First-principles data

InN(21-30) in P63mc by r2SCAN+rVV10 → surface energy 1.79 J/m2
Sc3MgCu8 in P3m1, (11-22) surface by r²SCAN → surface energy 1.57 J/m2
ordered Cd0.5Zn0.5SnN2(123) in I-4 by r2SCAN+rVV10 (remark: may be polar) → surface energy 1.84 J/m2
V3IrAl2(20-21) in P6/mmm by PBEsol → surface energy 2.32 J/m2
Mo4NiPt3(122) in Pmmn by r²SCAN → surface energy 2.67 J/m2
Zr2Be4H3(20-21) in P6/mmm, another cut by r²SCAN → surface energy 1.86 J/m2
Na4CuSc2In3ZrS12(40-5) in C2/m by r2SCAN+rVV10 → surface energy 0.54 J/m2
Er2NiRhAs2(11-28) in P-6m2, no spin by r2SCAN+rVV10 → surface energy 1.54 J/m2